Task: estimate the r²SCAN+rVV10 result for an individual tin adatom on the surface of monolayer 1T-ZrS2 (remark: may depend on the cell and k-mesh).
Answer: shortest interatomic distance to S at the equilibrium adsorption site (lowest in energy) 2.60 Å, height h at the preferred adsorption site, above the top atom of the clean surface 1.57 Å, Bader charge at the most stable site 1.10 e and unsigned Hirshfeld spin moment of the adatom in its ground-state adsorption site 0.01 μ_B

Q: What does r²SCAN+rVV10 give for an individual vanadium adatom on the surface of monolayer 1T-SnS2 (remark: may depend on the cell and k-mesh)?
A: The shortest interatomic distance to S at the equilibrium adsorption site (lowest in energy) is 2.30 Å, the height h at the preferred adsorption site, above the top atom of the clean surface is 0.44 Å, the Bader charge at the most stable site is 1.30 e and the unsigned Hirshfeld spin moment of the adatom in its ground-state adsorption site is 1.89 μ_B.